DFT results

O vacancy near the interface of SiO<sub>2</sub> on 4H-SiC, polar (0001)/(000-1) faces, interface 2 between 4H-SiC (C face, (000-1)) and amorphous SiO<sub>2</sub>, 1.7 Å into the SiO<sub>2</sub>, 2 Si nearest neighbours / HSE06 (remark: one site in one model; this method missed its lab check) / transition level above valence band of amorphous SiO2 (0/-1) 4.76 eV / transition level below conduction band of amorphous SiO2 (0/-1) 2.71 eV